DFT results

When a Si-on-Al substitution (next to 6 Al and 6 Ta) in Ta2HfAlC2 [P-6m2, no. 187] (1 of 6 replaced) is calculated with PET-MAD-S 1.6 (machine-learned potential), the substitutional energy is 0.11 eV. When the (100) surface of ZrTiO4 [Pmma] (9.7 Å film) is calculated with PBE (remark: doubtful: it includes the strain energy of another functional's geometry), the γ_surf is 0.71 J/m2. When Ir2RhCo9 [P-62m, no. 189] is calculated with revPBE, the enthalpy of formation is 0.04 eV per atom. We ran PBEsol on a (1 1 0)-oriented rock-salt nickel oxide surface (7.3 Å thick film) (remark: not the ground state; doubtful) and found that its γ_surf is 0.99 J/m2. When Cr2CN [P-3m1, no. 164] is calculated with PBE, the mean atomic volume is 9.7 Å³ per atom. When a two-dimensional (2D) nanosheet of indium monoselenide (InSe) [R3m, no. 160] (1L) is calculated with PET-OMat-S+D3(BJ) (machine-learned potential), the enthalpy of formation is -0.42 eV per atom. We ran HSEsol on a (0001)-oriented 4H-germanium surface (13.1 Å layer with hydrogen surface passivation) and found that its CBM depth below vacuum is 3.87 eV. When a Si-on-Bi substitution (3-fold site) in β-bismuth monoiodide (1 of 12 replaced) is calculated with r²SCAN+D3(BJ), the total magnetization of the cell is 0.999 Bohr magnetons and the largest single-site spin moment (m_max) is 0.196 Bohr magnetons.